With GGA-PBE, we obtain for HfWZr2Si4 (Pm) a near-Fermi-level density of states (DOS, window half-width ≈ 0.2 eV) of 0.530 states/eV per atom.

With revPBE+U, we obtain for EuTe (Fm-3m) (remark: doubtful) a near-Fermi-level density of states (DOS, window half-width ≈ 0.2 eV) of 0.037 states/eV per atom and a spin polarisation in the vicinity of the Fermi level of 99.75 %.

Calculations on HfZrNbN3 (I4mm) (+3% (001) biaxial strain, out-of-plane dimension fixed) with r²SCAN yield a near-Fermi-level density of states (DOS, window half-width ≈ 0.2 eV) of 0.376 states/eV per atom, an E(ε) − E(0) of 43.21 meV atom⁻¹ and an avg. in-plane stress (+ = tension) of 18.72 GPa.

With vdW-DF2, we obtain for Nb2RuCu (P4/mmm) a near-Fermi-level density of states (DOS, window half-width ≈ 0.2 eV) of 0.915 states/eV per atom and an average Fermi velocity of 2.883 10⁵ m/s.

With GGA-PBE, we obtain for ZrTiSi4 (F222) a near-Fermi-level density of states (DOS, window half-width ≈ 0.2 eV) of 0.349 states/eV per atom.

With rSCAN, we obtain for fluorite-type CoSi2 (Fm-3m) a near-Fermi-level density of states (DOS, window half-width ≈ 0.2 eV) of 0.323 states/eV per atom and an average Fermi velocity of 7.893 10⁵ m/s.

With rVV10, we obtain for MnCoNi2B2 (Fmm2) a near-Fermi-level density of states (DOS, window half-width ≈ 0.2 eV) of 0.872 states/eV per atom, a spin polarisation in the vicinity of the Fermi level of -1.43 % and a highest spin magnetic moment among all atomic sites of 1.990 μB.

Calculations on YB6 (Pm-3m) (+2.25% (111) biaxial strain, out-of-plane dimension fixed) with GGA-PBEsol yield a near-Fermi-level density of states (DOS, window half-width ≈ 0.2 eV) of 0.126 states/eV per atom, an E(ε) − E(0) of 10.50 meV atom⁻¹ and an avg. in-plane stress (+ = tension) of 7.791 GPa.

Calculations on TiOCl (Pmmn) (-3% equibiaxial strain in (001)) with r²SCAN+D3(BJ) yield a near-Fermi-level density of states (DOS, window half-width ≈ 0.2 eV) of 0.519 states/eV per atom and an avg. in-plane stress (+ = tension) of -5.348 GPa.

Calculations on NbReS4 (P-6m2) with MS2 yield a near-Fermi-level density of states (DOS, window half-width ≈ 0.2 eV) of 0.703 states/eV per atom.

With DFT-LDA, we obtain for AlNbAs2Cl2 (P2/m) (at a pressure of 4 GPa) (remark: doubtful) a near-Fermi-level density of states (DOS, window half-width ≈ 0.2 eV) of 0.471 states/eV per atom.

With PW91, we obtain for Nb3Mo3PtAl (Pmm2) ([100] axis strained uniaxially by -3%) a near-Fermi-level density of states (DOS, window half-width ≈ 0.2 eV) of 1.108 states/eV per atom.

With DFT-LDA, we obtain for V5CN4 (R-3m) (at a pressure of 6 GPa) a near-Fermi-level density of states (DOS, window half-width ≈ 0.2 eV) of 0.718 states/eV per atom.

Calculations on YNiGa3 (Cmmm) with GGA-PBE (remark: doubtful) yield a near-Fermi-level density of states (DOS, window half-width ≈ 0.2 eV) of 0.535 states/eV per atom.

Calculations on Na4AuBiS4 (C2/m) ([010] axis strained uniaxially by -2.4%) with GGA-PBEsol yield a near-Fermi-level density of states (DOS, window half-width ≈ 0.2 eV) of 0.428 states/eV per atom, an E(ε) − E(0) of 3.040 meV atom⁻¹ and a uniaxial stress (tension positive) of -1.483 GPa.

Calculations on La2Mn2O3Se2 (I4/mmm) (NM calculation) with GGA-PBE yield a near-Fermi-level density of states (DOS, window half-width ≈ 0.2 eV) of 0.925 states/eV per atom and an energy referenced to the solution from a ferromagnetic initial guess of 1007 meV per Mn atom.

Calculations on La2CdGa (Amm2) with WC yield a near-Fermi-level density of states (DOS, window half-width ≈ 0.2 eV) of 1.045 states/eV per atom and an average Fermi velocity of 2.445 10⁵ m/s.

With GGA-PBEsol, we obtain for Fe2NiCu (Cm) a near-Fermi-level density of states (DOS, window half-width ≈ 0.2 eV) of 0.739 states/eV per atom, an average Fermi velocity of 3.324 10⁵ m/s, a spin polarisation in the vicinity of the Fermi level of -52.13 % and a highest spin magnetic moment among all atomic sites of 2.503 μB.

With r²SCAN, we obtain for Sr2HfTaO6 (I4/m) a near-Fermi-level density of states (DOS, window half-width ≈ 0.2 eV) of 0.220 states/eV per atom.

Calculations on AgF (I4/mmm) with r²SCAN+D3(BJ) yield a near-Fermi-level density of states (DOS, window half-width ≈ 0.2 eV) of 0.242 states/eV per atom and an average Fermi velocity of 2.049 10⁵ m/s.

With AM05, we obtain for Li4In2GaBi (R-3m) (remark: doubtful) a near-Fermi-level density of states (DOS, window half-width ≈ 0.2 eV) of 0.322 states/eV per atom.

With GGA-PBE, we obtain for VTaSiN (R3m) (at a pressure of 1.5 GPa) a near-Fermi-level density of states (DOS, window half-width ≈ 0.2 eV) of 0.885 states/eV per atom and an average Fermi velocity of 3.061 10⁵ m/s.

With WC, we obtain for VW (Cmmm) a near-Fermi-level density of states (DOS, window half-width ≈ 0.2 eV) of 0.912 states/eV per atom and an average Fermi velocity of 4.894 10⁵ m/s.

Calculations on B2 VFe (-0.5% equibiaxial strain in (001)) with DFT-LDA yield a near-Fermi-level density of states (DOS, window half-width ≈ 0.2 eV) of 1.507 states/eV per atom, an average Fermi velocity of 2.575 10⁵ m/s, a spin polarisation in the vicinity of the Fermi level of 57.94 % and a highest spin magnetic moment among all atomic sites of 0.731 μB. As measured, unstrained VFe (Pm-3m) has an ordered moment of 0.9 μB (for Fe, ordered alloy, sublattice average, slight atomic disorder, neutron diffraction).

Calculations on Pt3Cd3Ga2 (Pmm2) with WC yield a near-Fermi-level density of states (DOS, window half-width ≈ 0.2 eV) of 0.335 states/eV per atom.

With GGA-PBE, we obtain for MoReSTe3 (P3m1) a near-Fermi-level density of states (DOS, window half-width ≈ 0.2 eV) of 0.528 states/eV per atom.

Calculations on FeMn2CSn (P4/mmm) (at a pressure of 8 GPa) with GGA-PBEsol yield a near-Fermi-level density of states (DOS, window half-width ≈ 0.2 eV) of 0.919 states/eV per atom, a spin polarisation in the vicinity of the Fermi level of -22.00 % and a highest spin magnetic moment among all atomic sites of 1.092 μB.

With r²SCAN, we obtain for NbRe (Cmmm) a near-Fermi-level density of states (DOS, window half-width ≈ 0.2 eV) of 0.528 states/eV per atom and an average Fermi velocity of 7.381 10⁵ m/s.

With optB88-vdW, we obtain for Cu6GaPb (Pmm2) ([100] axis strained uniaxially by -2%) a near-Fermi-level density of states (DOS, window half-width ≈ 0.2 eV) of 0.291 states/eV per atom, an E(ε) − E(0) of 1.708 meV atom⁻¹ and a uniaxial stress (tension positive) of -2.092 GPa.

With rVV10, we obtain for SnBiBr (P3m1) a near-Fermi-level density of states (DOS, window half-width ≈ 0.2 eV) of 0.423 states/eV per atom, an average Fermi velocity of 7.950 10⁵ m/s, an arithmetic mean of the Voigt and Reuss shear moduli of 4.29 GPa, a Young's modulus (Voigt–Reuss–Hill average) of 12.28 GPa, a C11 of 37.58 GPa and a C12 of 29.04 GPa.

With GGA-PBEsol, we obtain for Ni2AuSn (Fm-3m) a near-Fermi-level density of states (DOS, window half-width ≈ 0.2 eV) of 0.527 states/eV per atom, an average Fermi velocity of 6.690 10⁵ m/s, an arithmetic mean of the Voigt and Reuss shear moduli of 30.59 GPa, a Young's modulus (Voigt–Reuss–Hill average) of 86.67 GPa, a C11 of 181.3 GPa and a C12 of 169.2 GPa.

Calculations on Pd4GeSi (P-6m2) with DFT-LDA yield a near-Fermi-level density of states (DOS, window half-width ≈ 0.2 eV) of 0.520 states/eV per atom.